First-principles data

We ran RPA+rSE@PBEsol//r2SCAN+rVV10 on HF adsorbed on hydroxylated α-cristobalite SiO₂(101) with 4.9 single Si–OH groups per nm² (undissociated, 0.61 molecules/nm²) (remark: not checked against measurements) and found that its adsorption energy (negative if bound) is -0.65 eV.

When Cl/Si(100)-(2×1) (atomic adsorption, each dimer precovered with one NH₂ and one H, all NH₂ on one side of the row) (surface coverage 0.85 /nm²) is calculated with HSE06-D3//r2SCAN+rVV10 (remark: not checked against measurements; a self-trapped state could be lower; the gap nearly closes, so it's sensitive to the cell and method; a bond of the surface opens), the adsorption energy (negative if bound) is -2.20 eV and the adsorption energy (against half a free Cl2 molecule) is -0.88 eV.

We ran RPBE//rev-vdW-DF2 on MoO₂Br₂ adsorbed on Mo(110) already carrying 8.0 O adatoms per square nanometre (1.12 nm² surface supercell) (remark: the same calculation in rev-vdW-DF2 missed its lab check on clean surfaces; the layer rearranges into a higher form than its reference, and a lower one may exist; it may split as it lands) and found that its adsorption energy (negative if bound) is -1.37 eV and its change in adsorption energy from the clean surface (positive if weaker) is 1.93 eV.

When CO₂ on bare alpha-Al₂O₃(0001) (undissociated, 0.73 molecules/nm²) is calculated with HSE06-D3//r2SCAN+rVV10, the adsorption energy (negative if bound) is -1.47 eV.

We ran rev-vdW-DF2//r2SCAN+rVV10 on SiF₄ adsorbed on the hydroxylated (1̄11) surface of monoclinic HfO₂ carrying 2.3 terminal OH, 2.3 bridging OH and 2.3 H₂O per nm² (undissociated, 0.76 molecules/nm²) (remark: not checked against measurements; a bond of the surface opens) and found that its adsorption energy (negative if bound) is -1.56 eV.

We ran rev-vdW-DF2 on adsorbed Si₂Cl₆ on bare Ru(0001) (undissociated, 0.99 molecules/nm²) (remark: the same calculation in r2SCAN+rVV10 missed its lab check; at best metastable, as a reacted form is lower in r2SCAN+rVV10) and found that its adsorption energy (negative if bound) is -0.70 eV.

When HCl on the (0001) face of β-Si₃N₄ carrying 6.0 Si–H and 6.0 NH per square nanometre (undissociated, 0.67 molecules/nm²) is calculated with RPA+rSE@PBEsol//r2SCAN+rVV10 (remark: not checked against measurements), the adsorption energy (negative if bound) is -0.27 eV.